DFT results

Crystal & Space group & System & Method & Remark & Result \\
\hline
an adlayer of atomic H on Co(0001) & - & 0.85 nm² cell & r2SCAN+rVV10//rev-vdW-DF2 & not checked against measurements & mean formation energy per adsorbate (1.2 per nm², against H2(g)) -0.65 eV; mean formation energy per adsorbate (4.7 per nm², against H2(g)) -0.62 eV; mean formation energy per adsorbate (7.1 per nm², against H2(g)) -0.62 eV \\
methylated amorphous SiO2 (a model of SiOCH), with 2.8 Si-CH3 and 1.4 OH per nm², carrying the product of O-H* + Ru(EtCp)(dmpd) → O-Ru(EtCp)* + Hdmpd & - & reaction Ru(EtCp)* + H2 → RuH* + EtCpH, 1.45 nm² periodic slab, gas held at 10 Pa & transition-state theory on optB88-vdW//r2SCAN+rVV10 & not checked against measurements; from a constrained structure, not a true saddle; one patch of a glass that a learned potential made; the precursor's own reaction is doubtful; the slab may have a lower form; with estimated vibrations & log10 of the rate constant of the reaction from the adsorbed state in s⁻¹ (250 °C) 5.8 \\
tungsten carbide (W2C) & P-31m, no. 162 & nickel on the tungsten site (Ni_{W}), chemical-potential range limited by precipitation of the pure elements or by vacancies forming spontaneously, without other compounds as competing phases & RPBE on r2SCAN geometries & not checked against measurements & solution energy (W-rich, Ni from bulk Ni) 0.54 eV; solution energy (C-rich, Ni from bulk Ni) 0.49 eV \\
SiH2N(CH3)2 adsorbed on Si-terminated hexagonal MoSi2(10-11) & - & - & rev-vdW-DF2 & this method missed its lab check; the surface itself rearranges; some starts fell apart, so it may be short-lived & formation energy (against CH4(g), NH3(g), SiH4(g) and H2(g)) 0.05 eV \\
gaseous MgI(NH2) & - & name: amidoiodomagnesium & ωB97X-D3(BJ) & - & zero-point energy 0.680 eV; lowest harmonic wavenumber 112 cm-1; highest harmonic wavenumber 3672 cm-1 \\
oxygen vacancy point defect in non-crystalline Ga2O3 & - & averaged over sites & HISS + transition-state theory with r2SCAN prefactors & a learned potential made the glass; not checked against measurements & log10 of the lowest-barrier hop's rate per second (charge +2, the vacancy moves, at 100 °C) 4.5; log10 of the lowest-barrier hop's rate per second (charge +2, the vacancy moves, at 250 °C) 6.9; log10 of the lowest-barrier hop's rate per second (charge +2, the vacancy moves, at 400 °C) 8.3 \\
cleavage of CHCCHCHC* into CCHCHC* and CH* on γ-TiAl(110) terminated by Al & - & - & harmonic transition-state theory on optB88-vdW//rev-vdW-DF2 & the same calculation in rev-vdW-DF2 missed its lab check on barriers & log10 of the forward rate constant in s⁻¹ (200 °C) 9.1; log10 of the forward rate constant in s⁻¹ (300 °C) 9.9; log10 of the forward rate constant in s⁻¹ (400 °C) 10.5; log10 of the backward rate constant in s⁻¹ (300 °C, per site at unit coverages) 4.6 \\
free-standing monolayer 1H-MoS2 with a 21.8°, S-S-bonded 5-7 tilt boundary and one adsorbed Pd atom & - & - & r2SCAN+rVV10 & this method missed its lab check & binding energy (at its deepest site, against the free atom, positive if bound) 4.26 eV; energy relative to the free atom (at the transition state for passing through) -3.03 eV; energy relative to bulk Pd (at its deepest site) 0.17 eV; energy relative to bulk Pd (at the transition state for passing through) 1.41 eV; energy relative to an adatom on the pristine sheet (at its deepest site) -1.61 eV; energy relative to an adatom on the pristine sheet (at the transition state for passing through) -0.38 eV \\
the gas-phase dissociative ionization e⁻ + MoMe → Mo⁺ + CH3 + 2 e⁻ & - & - & B2GP-PLYP-D3(BJ)//ωB97X-D3(BJ) & not checked against measurements & thermochemical threshold energy at 0 K 9.07 eV \\
sodium–xenon neutral-atom pair in isolation & - & lowest-energy electronic solution found, head-on encounter, energy as E_CM & scalar-relativistic LDA & not checked against measurements; the basis may hold a barely bound electron too tightly & distance of closest approach (at 3000 eV) 0.3492 Å \\
hydroxylated monoclinic HfO2(-111), with 2.3 terminal OH and 2.3 bridging OH per nm² & - & F atom (bonded to B, and to Hf of the surface; one of 2 alike) of intact adsorbed BF3, coverage 0.76 per nm² & PBEsol ΔSCF on r2SCAN+rVV10 geometries & not checked against measurements & core-level F 1s binding-energy shift (relative to F bonded to B in gaseous BF3) -3.23 eV \\
interstitial chlorine in amorphous InGaZnO4 quenched at 270 K/ps & - & charge -1, as a chloride ion, with Cl bonded to Zn at 2.39 Å, In at 2.53 Å, Ga at 2.57 Å & r2SCAN & a learned potential made the glass & highest harmonic wavenumber of the defect's atoms, with the host held 288 cm-1; Bader charge of that Cl -0.65 e \\
the gas-phase ion-pair formation e⁻ + CHF=CF → C2HF⁺ + F⁻ + e⁻ & - & parent molecule: 1,2-difluorovinyl radical & CCSD(T)//ωB97X-D3(BJ) & not checked against measurements & thermochemical threshold energy at 0 K 10.15 eV \\
gas-phase DEA channel GaBr3(py) + e⁻ → GaBr3⁻ + py & - & py: pyridine & B2GP-PLYP-D3(BJ)//ωB97X-D3(BJ) & not checked against measurements & thermochemical threshold energy at 0 K -0.47 eV \\
benzotriazole adsorbed on a free monolayer of MoS2 & - & intact molecule, surface coverage 0.72 nm^-2 & r2SCAN+rVV10 & not checked against measurements & adsorption energy (negative if bound) -0.63 eV \\
the reaction IrH(CO)4* → IrH(CO)3* + CO* on Ir(111) & - & - & harmonic transition-state theory on optB88-vdW//rev-vdW-DF2 & the same calculation in rev-vdW-DF2 missed its lab check on barriers; it probably has a faster way to split; no saddle, as the path falls straight to the products; a reactant or product has no intact minimum & log10 of the backward rate constant in s⁻¹ (300 °C, per site at unit coverages) 1.9 \\